Simulation summary

1. Pd$_{4}$CoNi (P4/nmm, No. 129): PET-OMat-S (machine-learned potential) bulk modulus 162 GPa
2. MnCoFe$_{6}$Pd$_{2}$Ni$_{2}$ (Pm, No. 6), superlattice with a 1 + 1 repeat: PBEsol (remark: doubtful) density of states N(E) averaged over approximately E$_{F}$ ± 0.4 eV 0.986 states/eV per atom, spin polarization near E$_{F}$ -21.56 %, max. atomic spin moment m$_{s}$ 2.674 μB